Simulation summary

formula; symmetry; theory; result
LaRu2Ga2; I4/mmm; rMS-RPBEl; formation energy -0.43 eV atom⁻¹
Ba2LaTaO6 (barium lanthanum tantalum oxide); I4/m; HSE06; theoretical VBM–CBM gap 5.12 eV
BaSr2MgTe4 (barium strontium magnesium telluride); P2/m; PBEsol+D3(BJ); theoretical VBM–CBM gap 1.25 eV
Li2HfZn3; P4/mmm; LDA; average DOS within approximately ±0.4 eV of the Fermi level 0.470 states/eV per atom
Li4NBr; R-3m; PBEsol; "elastic stiffness constant C33 73.94 GPa; elastic stiffness constant C44 26.94 GPa; VRH Poisson's ratio 0.215; polycrystalline P-wave velocity 5.583 km s⁻¹; aggregate shear-wave velocity VS 3.363 km s⁻¹; Debye temperature derived from elastic moduli 466.0 K"
TaAgZn2; P4mm; r2SCAN; "average DOS within approximately ±0.2 eV of the Fermi level 0.296 states/eV per atom; average Fermi velocity 7.428 10⁵ m/s; polarization-averaged intraband plasma energy 5.472 eV; unscreened plasma energy in the basal plane 5.956 eV; free-carrier plasma energy in the c direction 4.346 eV; orientation-averaged ρλ product 13.42 10⁻¹⁶ Ω m²"
HfMo2SiC4; P3m1; optB86b-vdW; volume per atom 12.8 A^3/atom
Ti2HfC3 (titanium hafnium carbide); Immm; PBEsol; "polycrystalline P-wave velocity 7.898 km s⁻¹; aggregate shear-wave velocity VS 4.770 km s⁻¹; Debye temperature derived from elastic moduli 712.2 K"